Simulation summary

Calculations on a (001) slab of HfZrO$_{4}$ [P2$_{1}$, No. 4] (15.7 Å film) with DFT (PBEsol) yield an ionization potential of 3.8 eV.